Computed values

formula, symmetry, system, theory, remark, result
lanthanum aluminum silicide (La2AlSi), Amm2, "(010) surface, 9.0 Å thin film", r²SCAN+SOC, -, density of states within about 0.2 eV of the Fermi level 0.970 states/eV per atom
PtMn, P4/mmm, "Ag substituting for Mn, 1 in 16", r2SCAN, -, substitution energy 1.49 eV
ScRu4Sn3 intermetallic, I4/mmm, "(100) surface, 4.5 Å thin film", r2SCAN, -, surface energy 1.74 J/m2
TiNbCo4Al2, P-4m2, "neutral Nb vacancy, 32-atom cell", PBEsol, -, density of states within about 0.4 eV of the Fermi level 0.762 states/eV per atom
ordered Ga0.7Al0.3, C2/m, "(100) surface, 14.8 Å thin film", HSE06, -, density of states within about 0.2 eV of the Fermi level 0.347 states/eV per atom
TiCoP, Pnma, "(001) surface, 13.5 Å film", HISS, -, computed band gap 0.00 eV
Ag5CuAl4 intermetallic, Pm, "Mg_Ag center (site 4 of 5), 1/20 substitution", HSE06, -, substitution energy -0.03 eV
Ta2NbRu2Cu intermetallic, P4mm, "(110) surface, 4.3 Å thin film", PBEsol, -, density of states within about 0.2 eV of the Fermi level 1.026 states/eV per atom
NiAs-type titanium monoselenide, -, "Pb_Ti center, 1/18 substitution", TM, -, density of states within about 0.4 eV of the Fermi level 0.747 states/eV per atom
Y2AuP2O, C2/m, "(110) surface, 3.8 Å thin film", r2SCAN, -, surface energy 0.97 J/m2
Al6PAs2Sb3, Cm, -, HSE06, -, volume 25.5 Å³/atom
Pb4CdTe5, Immm, -, r²SCANh, -, computed band gap 0.65 eV
Ba5Mg intermetallic, C2/m, "(100) surface, 6.8 Å thin film", MACE-MPA-0 (machine-learned potential), -, surface energy 0.21 J/m2
niobium molybdenum selenide (NbMoSe4), -, free-standing 2D crystal, optB86b-vdW, -, work function 5.65 eV
tin zinc chromium selenide (SnZnCrSe4), Imma, "Au_Sn center, 1/4 substitution", r2SCAN, -, substitution energy 1.06 eV
barium titanium aluminum oxide (BaTi2AlO6), Cm, "v_Ti⁰ center (6-fold site), cell size N_atoms = 30", HISS, "doubtful: the cell, or its vacuum, may be too small for this result", computed widest gap near the Fermi level 3.431 eV; computed gap between filled and empty levels 3.431 eV; largest spin moment on one atom 0.484 μB
Ir2CuZn5 intermetallic, I4/mmm, "Pd_Ir center, 1/8 substitution", PBEsol, -, density of states within about 0.4 eV of the Fermi level 0.351 states/eV per atom
Pt4Cu3Sn intermetallic, I4/mmm, "(100) surface, 10.0 Å thin film", BEEF-vdW, doubtful, density of states within about 0.2 eV of the Fermi level 0.488 states/eV per atom
wurtzite-derived zinc titanium nitride, -, "(010) surface, 13.0 Å thin film", r²SCAN+rVV10, -, electron affinity 2.55 eV
AuCu4 intermetallic, I4/m, "(110) surface, 8.3 Å thin film", HSE06, -, work function 4.25 eV
CuBS2, I-42d, "O substituting for S, 1 in 16", SevenNet-l3i5 (machine-learned potential), -, substitution energy -1.66 eV
lithium hexafluorostannate, P4_2/mnm, -, MS-PBEl, -, computed band gap 5.94 eV
3R-molybdenum disulfide, -, "vanadium-for-molybdenum substitution, 1/12 substitution", r2SCAN, doubtful: it includes the strain energy of another functional's geometry, substitution energy -0.01 eV
titanium indium gallium selenide (Ti6InGaSe), F-43m, -, HSE06, -, volume 18.1 Å³/atom